DFT results

## Ti2FePtSb2 (I-42d)
HSE results
electronic permittivity: 17.4
refractive index: 4.18
birefringence: 0.039
reflectance below the gap: 0.377
electronic polarisability: 22.2 Å³ per formula unit

## Lu3TaO7 (Cmcm, no. 63)
r²SCAN results
remark: has imaginary modes
electronic permittivity: 4.43
refractive index: 2.11
birefringence: 0.013
reflectance below the gap: 0.127
electronic polarisability: 17.5 Å³ per formula unit
highest polar longitudinal frequency: 812 cm-1

## Ca2Pd3O8 (R-3m, no. 166)
HSE results
electronic permittivity: 5.70
refractive index: 2.39
birefringence: 0.656
reflectance below the gap: 0.168
electronic polarisability: 24.4 Å³ per formula unit

## LiBeP (P4/nmm, no. 129)
HSE results
electronic permittivity: 7.43
refractive index: 2.73
birefringence: 0.288
reflectance below the gap: 0.215
electronic polarisability: 6.36 Å³ per formula unit

## NaNdTiO4 (P4/nmm, no. 129)
HSE results
electronic permittivity: 3.91
refractive index: 1.98
birefringence: 0.066
reflectance below the gap: 0.108
electronic polarisability: 10.6 Å³ per formula unit

## InSb2S4Cl (C2/m, no. 12)
r²SCAN and r²SCAN+rVV10 results
electronic permittivity: 8.55
ionic permittivity: 31.7
refractive index: 2.92
birefringence: 0.750
reflectance below the gap: 0.240
electronic polarisability: 33.3 Å³ per formula unit

## BaB4S7 (Pmn2_1, no. 31)
HSE results
electronic permittivity: 5.67
refractive index: 2.38
birefringence: 0.032
reflectance below the gap: 0.167
electronic polarisability: 29.2 Å³ per formula unit

## InTeCl (P2_1/c, no. 14)
r²SCAN and r²SCAN+rVV10 results
electronic permittivity: 5.92
ionic permittivity: 7.21
refractive index: 2.43
birefringence: 0.248
reflectance below the gap: 0.174
electronic polarisability: 13.8 Å³ per formula unit

## In6WO12 (R-3)
r²SCAN results
electronic permittivity: 4.83
ionic permittivity: 30.9
refractive index: 2.20
birefringence: 0.062
reflectance below the gap: 0.140
electronic polarisability: 31.3 Å³ per formula unit

## BiMnSe2I (C2/m)
HSE results
electronic permittivity: 9.14
refractive index: 3.02
birefringence: 0.428
reflectance below the gap: 0.253
electronic polarisability: 23.9 Å³ per formula unit

## Sr2BiIrO6 (R-3, no. 148)
PBEsol+U results
electronic permittivity: 19.5
ionic permittivity: 33.0
refractive index: 4.42
birefringence: 0.455
reflectance below the gap: 0.398
electronic polarisability: 29.0 Å³ per formula unit

## TiFeIrAl (F-43m)
HSE results
electronic permittivity: 19.3
refractive index: 4.39
birefringence: 0.000
reflectance below the gap: 0.396
electronic polarisability: 10.8 Å³ per formula unit